Simulation summary

Within transition-state theory on rev-vdW-DF2//r²SCAN+rVV10, the reaction [C2H3O2]* + MoCl5 → Cl* + [C2H3O2]MoCl4* at a full inhibitor layer of acetic acid (bound by AcOH → C2H3O2* + ½ H2; 5.6 per nm²) on TiN(100) (clean surface) (1.78 nm² cell, gas at 10 Pa) (remark: not checked against measurements; each molecule is taken to wait as the bound ion; from a constrained structure, not a true saddle; the adsorbed precursor is ionized, so this holds only at about one per cell; with estimated vibrations) is found to have a Arrhenius activation energy of the reaction from the adsorbed state (400 °C) of 0.89 eV, a log10 of the rate constant of the reaction from the adsorbed state in s⁻¹ (400 °C) of 4.1 and a log10 of the forward rate per site in s⁻¹, ignoring the reverse reaction (400 °C) of 1.2.